Computed values

Formula & Space group & System & Functional & Mean nearest-neighbour (NN) spacing [angstrom] & avg. NN distance at the As site (4 neighbors) [angstrom] \\
\hline
tetragonal ordered AlP$_{0.8}$As$_{0.2}$ & I$\bar{4}$ & on the lattice of Al5P4Sb & DFT-PBEsol & 2.415 & 2.485 \\